V2RhPt3 [Pmm2], (110) surface, 4.4 Å film / HISS (remark: doubtful: it includes the strain energy of another functional's geometry) / surface energy per unit area: 2.1 J/m²
ytterbium cerium selenide YbCeSe3 [Cmcm], (1 1 0)-oriented surface, t_film = 3.8 Å / PET-OMat-S (machine-learned potential) / surface energy per unit area: 0.6 J/m²
Sn2HgBi2 intermetallic [P-1], (0 0 1)-oriented surface, t_film = 11.5 Å / r²SCAN (remark: doubtful: it includes the strain energy of another functional's geometry) / surface energy per unit area: 0.4 J/m²
TiAgIn intermetallic [P6_3/mmc], (11-20)-oriented surface, t_film = 9.3 Å / LDA (remark: doubtful: it includes the strain energy of another functional's geometry) / surface energy per unit area: 1.5 J/m²
LaRhGa intermetallic [P4/nmm], (1 0 0)-oriented surface, t_film = 10.7 Å / PET-MAD-S 1.6 (machine-learned potential) / surface energy per unit area: 1.1 J/m²
TiMoCu [P4/nmm], (100) surface, 7.8 Å film / r²SCAN / surface energy per unit area: 2.7 J/m²
tantalum vanadium boride TaVB4 [P6/mmm], (11-20)-oriented surface, t_film = 4.6 Å / GGA-PBEsol / surface energy per unit area: 3.3 J/m²
V5Mo [C2/m], (110) surface, 11.0 Å film / optB88-vdW (remark: doubtful: it includes the strain energy of another functional's geometry) / surface energy per unit area: 2.9 J/m²